Computed values

Task: estimate the PET-OMat-S (machine-learned potential) result for the neutral S vacancy in tetragonal ordered Cd₀.₇₅Zn₀.₂₅S in P4̄2m (under -0.5% of biaxial strain in the (001) plane, 32-atom cell, from the pure elements).
Answer: E_form 2.31 eV

Task: estimate the PBEsol result for a neutral Y-on-Lu antisite in YLuB4C4 in P4/m (40-atom cell, from the pure elements).
Answer: E_form -0.31 eV

Task: estimate the MS2 result for a neutral In vacancy in InGaTe2 in R-3m (28-atom cell, from the pure elements) (remark: doubtful: it includes the strain energy of another functional's geometry).
Answer: E_form 0.59 eV

Q: What does PET-MAD-S 1.6 (machine-learned potential) give for a neutral Si vacancy (site 2 of 5) in SnSi5C4Ge2 in P1 (24-atom cell, from the pure elements)?
A: The E_form is 0.18 eV.

Task: estimate the PBE result for the neutral W vacancy (site 1 of 2) in trigonal WSiC₂ in P3m1 (under -0.5% of biaxial strain in the (0001) plane (on the ordered crystal's own axes), 32-atom cell, from the pure elements) (remark: doubtful: it includes the strain energy of another functional's geometry).
Answer: E_form 3.16 eV

Task: estimate the PBEsol result for a neutral O interstitial defect in orthorhombic GaAlPAs in Pmm2 (32-atom cell, from the pure elements).
Answer: E_form -2.03 eV

Task: estimate the PBEsol+D3(BJ) result for a neutral H interstitial defect in triclinic SnSiGeO₆ in P1 (27-atom cell, from the pure elements) (remark: doubtful: it includes the strain energy of another functional's geometry).
Answer: E_form 0.35 eV

Task: estimate the SevenNet-0 (machine-learned potential) result for a neutral F interstitial defect in wurtzite beryllium oxide (36-atom cell, Be-rich).
Answer: E_form 2.94 eV